{"formula": "Ga3NiLa", "sg": "I-4m2", "xc": "r²SCAN", "plasma energy ħω_p [eV]": 4.61, "RMS Fermi velocity [×10⁵ m/s]": 5.77, "ρλ [×10⁻¹⁶ Ω m²]": 14.0, "minimum plasma frequency [eV]": 4.48, "maximum Drude plasma frequency [eV]": 4.86, "ρλ product along the best axis [×10⁻¹⁶ Ω m²]": 12.9}
{"formula": "AgNi2Sc6", "sg": "Immm", "xc": "r²SCAN", "plasma energy ħω_p [eV]": 1.54, "RMS Fermi velocity [×10⁵ m/s]": 1.33, "ρλ [×10⁻¹⁶ Ω m²]": 30.2, "minimum plasma frequency [eV]": 1.31, "maximum Drude plasma frequency [eV]": 1.90, "ρλ product along the best axis [×10⁻¹⁶ Ω m²]": 20.4}
{"formula": "RuLa4Cl5", "sg": "C2/m", "xc": "r2SCAN+rVV10", "plasma energy ħω_p [eV]": 1.12, "RMS Fermi velocity [×10⁵ m/s]": 2.88, "ρλ [×10⁻¹⁶ Ω m²]": 121, "minimum plasma frequency [eV]": 0.27, "maximum Drude plasma frequency [eV]": 1.88, "ρλ product along the best axis [×10⁻¹⁶ Ω m²]": 44.3}
{"formula": "ScMg2Au2Zn2", "sg": "R-3m", "xc": "r²SCAN", "plasma energy ħω_p [eV]": 4.59, "RMS Fermi velocity [×10⁵ m/s]": 6.06, "ρλ [×10⁻¹⁶ Ω m²]": 15.0, "minimum plasma frequency [eV]": 2.75, "maximum Drude plasma frequency [eV]": 5.27, "ρλ product along the best axis [×10⁻¹⁶ Ω m²]": 11.5}